the transition state in the aqueous cleavage of the Ge-Si bond of Ge(OSiH3)(SiH3)2-SiH3 (a cluster model of SiGe under its native oxide) by HF, 3 further explicit waters, etchant at 1 mol/L, direct path with no adduct; at this point: Ge-F forms, Ge-Si breaks and 3 H transfers | B3LYP-D4/C-PCM | Ge–Si distance to the leaving group 3.578 Å | absolute value of the imaginary frequency 275 1/cm | germanium–fluorine separation along the forming bond 1.827 Å | forming bond–leaving group bond angle 174 degrees
reaction Ti(N(CH3)2)2(CH3)Cl* → Ti(N(CH3)2)2Cl* + CH3* on Al-terminated γ-TiAl(110) | optB88-vdW//rev-vdW-DF2 (remark: this method puts whole depositions too far uphill) | energy of reaction with all species adsorbed separately -0.01 eV
an isolated pair of neutral Cr and Se atoms, lowest electronic state found | scalar-relativistic r2SCAN | highest occupied molecular orbital energy at a separation of 0.6 Å -4.38 eV | highest occupied molecular orbital energy at a separation of 0.7 Å -3.49 eV | highest occupied molecular orbital energy at a separation of 0.8 Å -4.12 eV | highest occupied molecular orbital energy at a separation of 0.9 Å -4.23 eV | highest occupied molecular orbital energy at a separation of 1 Å -4.40 eV | highest occupied molecular orbital energy at a separation of 1.1 Å -4.83 eV
bare C54-TiSi2(001), etch step HF(g) → F (on 1 Ti) + H (on 1 Si) (HF breaking its H-F bond), 1.57 nm² cell | r2SCAN+rVV10 (remark: not checked against measurements; a barrierless path may exist; the surface is metastable, as it has a lower form) | activation energy Ea, referenced to the adsorbed state 0.03 eV | energy of the TS referenced to the separated reactants -0.70 eV | activation barrier in the reverse direction 1.49 eV
H at the Σ3(111)[1-10] coherent twin boundary in fcc Cu, at interstitial sites, 1.51 atoms nm⁻² of solute | LAK + Landauer transport (remark: the same calculation in r2SCAN missed its lab check on pure metals' clean boundaries; the solute hardly binds there; the solute's site lies off the boundary plane; may not be converged) | change in specific resistance relative to the clean grain boundary 0.0304 fΩ m² | ASR (area-specific resistance) 0.0561 fΩ m² | mean electron reflection probability 5.89 % | Landauer conductance per unit area 1.050 ×10¹⁵ S/m²
bixbyite In2O3(111) ALD starting surface with 3.4 bridging hydroxyls (OH) per nm², reaction O-GaMe2* + H2O → O-GaMe(OH)* + CH4 (co-reactant's ligand exchange; following O-H* + GaMe3 → O-GaMe2* + CH4; the grafted Ga is bonded to one O and one OH of the surface), surface cell area 1.78 nm² | HSE06-D3(BJ)//r2SCAN+rVV10 (remark: not checked against measurements) | adsorption energy of the reactant before it reacts (negative values mean binding) -1.03 eV | E(separated products) − E(separated reactants) -0.03 eV | reaction energy from separated reactants to separated products, best site found -1.03 eV | reaction energy ΔE, separated reactants → adsorbed products (before desorption) -0.27 eV | desorption energy of the gaseous product 0.24 eV
Si-terminated R-3m CaSi2(0001) with a flat, clean surface, cut with its top layer 0.95 Å above the next (Si) layer, primitive surface cell | r²SCAN (remark: not checked against measurements) | proportion of electrons scattered into another band on reflection 0.00
gallium antimonide (GaSb) (F-43m, #216), slip by 1/2[1-10] on the (111) plane, glide-set slip | r²SCAN (remark: not checked against measurements) | unstable stacking energy, atoms relaxed laterally as well as along the fault normal 1114 mJ/m² | position of the unstable stacking fault as a fraction of the slip vector (normal and lateral relaxation) 0.25